1. InGaZnO$_4$ (amorphous, low density, 5.53 g/cm³), Ga atom (bonded to 4 O; 3.70 Å from the defect) at interstitial H (charge -1; as H on metal; nearest metals Zn at 1.6 Å, Zn at 1.7 Å, Zn at 2.5 Å, Zn at 2.9 Å and Zn at 3.1 Å): DFT (r2SCAN) (remark: such values missed their lab check; a learned potential made the glass; usually not the lowest form at this charge; includes a lasting rearrangement of the glass; the sign means little, as η is near 1) ⁷¹Ga NMR quadrupolar coupling parameter C_Q 7.4 MHz, asymmetry η$_Q$ of the quadrupole coupling tensor 0.92
2. alpha-quartz SiO2 (P3221), B on Si's site next to N on O's site, charge 0, spin 1, about C1 symmetry, nucleus: O with 1 B at 1.42 Å and 1 Si at 1.59 Å, 2.45 Å from the atom with the most spin: hybrid DFT (HSE06) (remark: the ground state is unsure; HSE06, which gave the structure, may spread the hole too far) smallest-magnitude principal value of the ¹⁷O hyperfine tensor 2.01 MHz, intermediate-magnitude principal value of the ¹⁷O hyperfine tensor 2.50 MHz, ¹⁷O A-tensor eigenvalue of largest magnitude -6.86 MHz, core-polarisation term of the isotropic ¹⁷O HFCC 2.55 MHz